* Be2SnSiP4 (space group I-4, #82), (121)-oriented surface: DFT-r2SCAN γ_surf 1.13 J m-2